Simulation summary

Ca1 Ni4 Y1 in #166 by DFT (r2SCAN) → shear modulus 41 GPa, Young's modulus 109 GPa
Bi1 O3 Ra1 in #221 by r2SCAN+rVV10 → net magnetic moment 0.00 μB per atom
RbKTa2Te2O12 in P312 by hybrid DFT (HSE06) → formation energy -1.93 eV per atom
Ag1 Al1 Be1 Te3 in #4 by hybrid DFT (HSE06) → calculated band gap 2.49 eV
Ag4 Cd1 Ge2 S7 in #9 by DFT (r2SCAN) → net magnetic moment 0.00 μB per atom
Ag1 Ga1 Hg2 Se4 in #82 by hybrid DFT (HSE06) → volume 27.2 Å³ per atom
Al1 Au4 S4 in #121 by DFT (r2SCAN) → volume 23.1 Å³ per atom
Ni40IrTe32 in Pm by DFT (r2SCAN) → volume 19.1 Å³ per atom
O6 V3 Y1 in #12 by hybrid DFT (HSE06) → calculated band gap 2.47 eV
HfTa3N6 in P21/m by DFT (r2SCAN) → formation energy -1.38 eV per atom
K1 N2 Ta1(10$\bar{1}$7) in #166 by r2SCAN+rVV10 → surface energy 0.97 J/m²
silicon dioxide(01$\bar{1}$2) in #167 by DFT (r2SCAN) → surface energy 1.03 J/m² [measured: SiO2 (phase not stated): mean surface energy = 0.287 J/m² (surface free energy in vacuo)]